{"formula": "the gas-phase protolysis MoOCl4 + HCOOH → MoO(HCOO)Cl3 + HCl", "xc": "transition-state theory with Eckart tunneling on CCSD(T)//ωB97X-D3(BJ)", "remark": "the same calculation in ωB97M-V missed its lab check on rates; overstated, as the saddle lies below the reactants; its basis overbinds saddles with such heavy atoms, so the barrier is probably too low", "log10 of the rate constant in cm³ molecule⁻¹ s⁻¹ (100 °C, high-pressure limit)": -13.1, "log10 of the rate constant in cm³ molecule⁻¹ s⁻¹ (200 °C, high-pressure limit)": -13.2, "log10 of the rate constant in cm³ molecule⁻¹ s⁻¹ (300 °C, high-pressure limit)": -13.3, "log10 of the rate constant in cm³ molecule⁻¹ s⁻¹ (400 °C, high-pressure limit)": -13.2}
{"formula": "bare W(110)", "case": "tetrakis(tert-butoxo)hafnium adsorbed on a full inhibitor layer of pyridine (bound by pyridine → C5H4N* + ½ H2; 4.7 per nm²), 1.48 nm² cell", "xc": "optB88-vdW//r2SCAN+rVV10", "remark": "not checked against measurements", "molecular adsorption energy (negative if bound) [eV]": -1.24}
{"formula": "interstitial oxygen near the interface between amorphous HfO2 and the underlying amorphous In3GaZn2O8", "case": "layer: amorphous HfO2, distance from interface 1: 5.9 Å, bonded atoms: 2 Hf + 1 O (charge +2), 3 Hf (charge -2)", "xc": "HSE06 hybrid DFT", "remark": "one site in one model; a metastable level; the glass itself may hold the carrier; this method missed its lab check; includes rebonding", "mass-weighted displacement ΔQ between the charge states (0/-1) [amu^½ Å]": 5.1}
{"formula": "gaseous SO2I2", "case": "name: diiododioxosulfur", "xc": "binary-encounter-Bethe (BEB) theory on Hartree-Fock orbitals with an ωB97M-V threshold", "remark": "not checked against measurements", "electron-impact ionization rate coefficient (Maxwellian electrons, kT = 2 eV) [m³/s]": 3.8e-16, "electron-impact ionization rate coefficient (Maxwellian electrons, kT = 3 eV) [m³/s]": 3.2e-15, "electron-impact ionization rate coefficient (Maxwellian electrons, kT = 5 eV) [m³/s]": 2.1e-14, "electron-impact ionization rate coefficient (Maxwellian electrons, kT = 10 eV) [m³/s]": 1e-13}
{"formula": "second transition state in the aqueous cleavage of the Si-O bond of Si(NH2)2(OH)-OSiH3 (a cluster model of silicon oxynitride) by acid hydrolysis with H3O⁺", "case": "3 further explicit waters, etchant at 1 mol/L, associative path; at this point: H transfer", "xc": "ωB97M-V/SMD//B3LYP-D4", "Si-O Wiberg bond order (bond to the leaving group)": 0.67, "intrinsic atomic orbital charge on the central Si [e]": 1.82, "intrinsic atomic orbital charge on the leaving O [e]": -1.02}
{"formula": "amorphous InGaZnO_x (In/Ga/Zn molar ratio 5/1/6)", "case": "O atom (bonded to 1 In and 3 Zn; 3.05 Å from the defect) at interstitial H (charge +1; as a hydroxyl; nearest metals Zn at 2.4 Å, Zn at 2.6 Å, In at 2.7 Å, In at 2.9 Å and Zn at 3.0 Å)", "xc": "r2SCAN meta-GGA", "remark": "not checked against measurements; a learned potential made the glass; without the cell's charged background, about 0.2 eV higher per unit of positive charge; with the core hole its sign may differ", "initial-state O 1s binding-energy shift (relative to its element's mean in the defect-free film) [eV]": 0.01, "initial-state O 1s binding-energy shift (relative to the same atom without the defect) [eV]": 0.10}
{"formula": "Os2Al3", "sg": "I4/mmm", "case": "vacancy on the Al sublattice (V_{Al}), aluminum site at Wyckoff position 4e", "xc": "RPBE + dilute-defect thermodynamics", "remark": "not checked against measurements", "effective formation energy at low temperature (stoichiometric crystal) [eV]": 2.19}
{"formula": "otherwise H-covered 4H-SiC(0001) with bilayer steps", "case": "reaction SiH2(g) → SiH2* (addition to dangling bonds; the Si atom bridges the two sites) at two neighbouring atoms of a step's edge (bare C and bare C), 2.62 nm² cell", "xc": "HSE06-D3(BJ)//r2SCAN+rVV10", "remark": "not checked against measurements; a structure isn't fully relaxed", "reaction energy (from the separated reactants to the product) [eV]": -4.46}